ordered Sn0.5Ge0.5O2 (Cmmm, no. 65), (110) surface plane, O termination above Ge, from the bulk band edges
functional: r²SCAN
electron affinity: 6.21 eV

Ag1 As2 Ga3 Se2 (P-4m2, no. 115), Nd on the Ag site, at the defect's most favorable μ limit
functional: r²SCAN with HSE06 band edges
remark: further charges may be stable
formation energy with Fermi level at valence band top (charge +2): 0.76 eV
formation energy with Fermi level at valence band top (charge +1): 1.66 eV
formation energy with Fermi level at valence band top (charge 0): 2.60 eV

zinc-blende BN, diffusion of interstitial O, net charge 0
functional: r²SCAN
migration barrier (in all three dimensions): 2.12 eV

Sr2RhSbO6 (P21/c), Rh on Sb's site
functional: r²SCAN with HSE06 band edges
remark: further charges may be stable
unpaired electrons (charge 0): 2
unpaired electrons (charge -1): 1
unpaired electrons (charge -2): 0.00

monoclinic ZrO2 (P21/c), Cl on O's site next to a vacancy of Zr
functional: PBE0
remark: Cl_O–v_Zr can rearrange into a lower defect
transition level above valence band (-1/-3): 2.40 eV

As1 Na1 O9 W2 (P212121, no. 19), F on the O site, 4a site, fractional coordinates 0.05, 0.75, 0.9, growth limit where the defect forms most readily
functional: r²SCAN with HSE06 band edges
remark: further charges may be stable
formation energy with Fermi level at valence band top (charge +1): -2.17 eV

quartz (SiO2) (P3221, no. 154), complex formed by B on the Si site and Mg on the Si site
functional: HSE
remark: B_Si–Mg_Si(-3) may not be converged
binding energy (positive if they attract) (B_Si(-1) + Mg_Si(-2) → B_Si–Mg_Si(-3)): -1.86 eV

LaLu0.75Rh0.25O3 (Pnma, no. 62), statistically disordered mixed crystal
functional: HSE
calculated band gap: 3.34 eV

Ge2 Sc5 Te2 (Cmce, no. 64), (100) surface plane, Te termination above 2 Sc
functional: r²SCAN
tensile surface stress averaged over directions: 1.5 N/m

Ag2 Br6 Ru1 (R-3, no. 148)
functional: r²SCAN+rVV10
site moments (Ag): 0.09 μB
site moments (Ru): 1.08 μB
site moments (Br): 0.07 μB

orthorhombic CaTiO3 (Pnma), (001) surface, ending in 2 O over O, from the bulk band edges
functional: r²SCAN
electron affinity: 3.70 eV

Hg3Se2Cl2 (I213), Se on Hg's site, in the growth that favours it most
functional: r²SCAN+rVV10 with HSE06 band edges
remark: further charges may be stable
formation energy with Fermi level in mid gap: 1.44 eV

Cs(C2HO4)(C2H2O4)·2H2O (P-1, no. 2), (10-1) surface plane, O termination above 2 H, from the bulk band edges
functional: r²SCAN+rVV10
ionization potential: 6.62 eV

Br4 Li2 Mg1 (Cmmm, no. 65), (201) surface plane, Br4 Li2 Mg1 termination above Br4 Li2 Mg1, from the bulk band edges
functional: HSE
ionization potential: 7.60 eV

BeSeO3·H2O (P212121), C on O's site, site 4a at 0.21 0.83 0.88
functional: DD-RSH-CAM
transition level above valence band (+4/+2): 2.09 eV
transition level below conduction band (+4/+2): 6.81 eV
transition level above valence band (+2/+1): 3.06 eV
transition level below conduction band (+2/+1): 5.84 eV
transition level above valence band (-1/-2): 5.14 eV
transition level below conduction band (-1/-2): 3.75 eV

CsRb2CdH5 (I4/mcm), H vacancy, site 4c at 0 0 0
functional: r²SCAN with HSE06 band edges
remark: further charges may be stable
transition level above valence band (+1/0): 2.56 eV
transition level below conduction band (+1/0): 1.22 eV

La5Gd3O12 (P1), (001) surface, ending in La3GdO6 over LaO2 and O, from the bulk band edges
functional: r²SCAN
electron affinity: 0.46 eV

CuInSiS4 (I-4), Sn on In's site
functional: r²SCAN with HSE06 band edges
zero phonon line (hole capture at charge 0): 1.59 eV
relaxation energy (hole capture at charge 0): 0.43 eV
mean phonon energy (hole capture at charge 0): 32 meV
lower bound on the Huang Rhys factor (hole capture at charge 0): 13.4
classical barrier to nonradiative capture (hole capture at charge 0): 0.78 eV
emission peak if radiative (hole capture at charge 0): 1.16 eV

wurtzite GaP (P63mc), Mg on Ga's site, in the growth that favours it most
functional: r²SCAN with HSE06 band edges
formation energy with Fermi level in mid gap: 0.31 eV

tetragonal GeO2, Al on the Ge site
functional: r²SCAN with HSE06 band edges
remark: further charges may be stable
unpaired electrons (charge 0): 1
unpaired electrons (charge -1): 0.00

O9 P2 Si1 V1 (P4/ncc, no. 130), (100) surface plane, a half-occupied layer of O termination above P, a half-occupied layer of O, O, O, VSiO, O, O, 2 O, P, P, 2 O and O
functional: r²SCAN+U
surface energy: 0.85 J/m2

ordered In0.875Ga0.125P (F-43m, no. 216), P self-interstitial
functional: HSE
transition level above valence band (+1/0): 0.84 eV
transition level below conduction band (+1/0): 0.57 eV
transition level above valence band (0/-1): 1.35 eV
transition level below conduction band (0/-1): 0.06 eV

Be1 Cd3 S4 (I-42m, no. 121), (110) surface plane, CdBeS2 termination above S, from the bulk band edges
functional: r²SCAN
ionization potential: 6.44 eV

Ba1 Se3 (P-421m, no. 113), neutral Se vacancy defect, Se-rich chemical potential, lattice site 2c, frac. coords. [0, 0.5, 0.17]
functional: r²SCAN+rVV10
formation energy: 0.95 eV